crystal	space group	case	functional	remark	lowest principal component of the activation elastic dipole tensor, transition state minus the orientation average of the ground state (positive if the crystal expands) [eV]	intermediate principal value of the saddle-point elastic dipole tensor relative to the orientation-averaged ground state (positive = expansive) [eV]	highest principal value of the activation elastic dipole tensor (saddle point minus orientation-averaged ground state, positive for expansion) [eV]
MgO	Fm-3m	Li migration by the vacancy mechanism, path: the lowest for long-range travel, on Mg's site, paired with a vacancy of Mg, charge -3	DFT (r2SCAN)	the pair may not be bound; a rival form or path lies close; not checked against measurements	-0.4	4.5	13.6
rutile SnO2	P42/mnm	S migration by the vacancy mechanism, path: the lowest for long-range travel along one line, on O's site, paired with a vacancy of O, charge +2	DFT (PBEsol)	a rival form or path lies close; not checked against measurements	-14.5	4.1	11.2
zinc blende ZnS	#216	diffusion of the Al_{Zn}-V_{Zn} complex, path: the lowest for long-range travel, charge -1	hybrid DFT (HSE06)	not checked against measurements	-5.5	-3.9	1.5
cubic CaF2	-	N_{i} migration, path: the lowest for long-range travel, charge +1	DFT (r2SCAN)	the supercell may bias an open shell's anisotropy; not checked against measurements	-3.2	1.0	1.0
ZrSiO4	I41/amd	Hf migration by the interstitial mechanism, path: the lowest for long-range travel along one line, charge +4	DFT (r2SCAN)	not checked against measurements	-20.1	7.0	13.2
ZnTe	-	F_{i} migration, path: the lowest for long-range travel, charge -1	hybrid DFT (HSE06)	not checked against measurements	-3.4	-3.1	5.4
sinoite (Si2N2O)	-	Zr_{i} migration, path: the lowest for long-range travel along one line, charge +2	DFT (r2SCAN)	the supercell may bias an open shell's anisotropy; not checked against measurements	-2.5	3.0	7.8
zinc-blende GaP	F-43m	Au migration by the interstitial mechanism, path: the lowest for long-range travel, charge +1	hybrid DFT (HSE06)	a rival form or path lies close; not checked against measurements	-5.5	-2.2	5.7
hexagonal GeO2	-	diffusion of the S_{O}-V_{O} complex, path: the lowest for long-range travel along one line, charge +2	DD-r2SCAN	a rival form or path lies close; depends on the cell's size; not checked against measurements	-19.9	1.2	8.0
wurtzite BeO	P63mc	Na migration by the vacancy mechanism, path: the lowest for long-range travel within one plane, on Be's site, paired with a vacancy of Be, charge -3	hybrid DFT (HSE06)	the pair may not be bound; not checked against measurements	-3.8	3.1	9.5
cubic Sc2O3	#206	diffusion of the Ga_{Sc}-V_{Sc} complex, path: the lowest for long-range travel, charge -3	DFT (r2SCAN)	a rival form or path lies close; not checked against measurements	-9.7	-2.8	4.5
C	Fd-3m	V migration by the interstitial mechanism, path: the lowest for long-range travel, charge +1	DFT (r2SCAN)	this method missed its lab check	-43.6	24.5	24.5